Calculated properties

cubic AlSc (Pm3̄m, No. 221), Li replacing Sc (LiSc) by DFT-r2SCAN (remark: not checked against measurements) => solution energy (against bulk Li and bulk Sc) 0.56 eV
Ni2Al3 (P-3m1), Br trapped at a vacancy of Al, the lowest of the inequivalent Al sites, Br next to 5 Ni and 3 Al, including the vacancy's formation, Br taken from HBr with release of H2, removed Al referred to the pure element by r2SCAN+rVV10 on rescaled r2SCAN geometries (remark: not checked against measurements) => solution energy (without zero-point energy) 3.58 eV, solution energy (with zero-point energy from r2SCAN) 3.57 eV
hexagonal AlNTi₂ (P6₃/mmc, No. 194), Os replacing Al (OsAl) by DFT-r2SCAN (remark: not checked against measurements) => solution energy (against bulk Os and bulk Al) 0.64 eV
Ni3Si (Pm-3m), interstitial Ta by optB86b-vdW on r2SCAN geometries (remark: not checked against measurements; a lower, disordered structure isn't counted; it pushes an atom of Ni off its site) => solution energy (against bulk Ta) 3.66 eV